Simulation summary

crystal; space group; functional; remark; result
K₂₃Tl(CN₂)₁₂; Cm; r2SCAN; -; "EST (hole) 0.54 eV; hole polaron level above the VBM 1.36 eV"
pyrochlore Y2Ge2O7; Fd-3m; r2SCAN; -; "EST (hole) 0.53 eV; hole polaron level above the VBM 1.58 eV"
Sc₂W₃O₁₂ (scandium tungstate); Pbcn; r2SCAN; -; "EST (hole) 0.59 eV; hole polaron level above the VBM 1.52 eV"
wollastonite-type calcium metagermanate; -; r2SCAN; -; "EST (hole) 0.80 eV; hole polaron level above the VBM 2.13 eV"
Ga2SiO5; Pnnm; r2SCAN; -; "EST (hole) 0.99 eV; hole polaron level above the VBM 2.24 eV"
Rb₂Si₄O₉; P6₃/m; r2SCAN; -; "EST (hole) 0.66 eV; hole polaron level above the VBM 2.17 eV"
SnHPO3; C2/m; r2SCAN+rVV10; -; "EST (hole) 0.18 eV; hole polaron level above the VBM 1.14 eV"
Na₃HI₂; Cmcm; r2SCAN; -; "EST (hole) 0.94 eV; hole polaron level above the VBM 4.47 eV"
NaMgSbO₄; Pbcn; r2SCAN; -; "EST (hole) 0.83 eV; hole polaron level above the VBM 2.13 eV"
BaAl2Se4; I-4; r2SCAN+rVV10; -; "EST (hole) 0.23 eV; hole polaron level above the VBM 1.14 eV"
RbGa₃O₅; P2₁2₁2₁; r2SCAN; -; "EST (hole) 0.83 eV; hole polaron level above the VBM 2.02 eV"
Zn₂InTaO₆; R3; r2SCAN; -; "EST (hole) 0.50 eV; hole polaron level above the VBM 1.63 eV"
Na₂BeSiSe₄; C2; r2SCAN; -; "EST (hole) 0.12 eV; hole polaron level above the VBM 0.79 eV"
Zn3BeS4; R3m; r2SCAN; no self-trapped carrier was found; EST (hole) 0.00 eV
CO2; Pa-3; r2SCAN+rVV10; -; "EST (hole) 0.04 eV; hole polaron level above the VBM 0.54 eV"
BaTm₂O₄; Cmcm; r2SCAN; -; "EST (hole) 0.66 eV; hole polaron level above the VBM 1.77 eV"
Rb₃Mg₂BrCl₆; P4/mmm; r2SCAN+rVV10; -; "EST (hole) 0.45 eV; hole polaron level above the VBM 2.13 eV"
β-K2SO4-type barium orthosilicate; -; r2SCAN; -; "EST (hole) 0.72 eV; hole polaron level above the VBM 1.94 eV"
Rb₂TiO₃ (rubidium metatitanate); Cmce; r2SCAN; -; "EST (hole) 0.67 eV; hole polaron level above the VBM 1.50 eV"
Bi₂O₃ (bismuth oxide); Fd3̄m; r2SCAN+rVV10; -; "EST (hole) 0.60 eV; hole polaron level above the VBM 1.51 eV"
Dy₁₅SbO₂₄; R3; r2SCAN; -; "EST (hole) 1.10 eV; hole polaron level above the VBM 2.24 eV"
BaCa2O3; P-3m1; r2SCAN; -; "EST (hole) 0.41 eV; hole polaron level above the VBM 1.38 eV"
RbScO2; P63/mmc; r2SCAN; -; "EST (hole) 0.49 eV; hole polaron level above the VBM 1.50 eV"
H₈Si₁₂C₄O₂₃F₂; P1; r2SCAN; -; "EST (hole) 0.37 eV; hole polaron level above the VBM 2.87 eV"